First-principles data

formula  space group  theory  remark  ΔE_mix vs. Pm-3m Ba3InO and Pm-3m Ba3InN [meV atom⁻¹]
Ba6In2ON  Fm-3m  DFT (LDA)  doubtful: it includes the strain energy of another functional's geometry  -21.29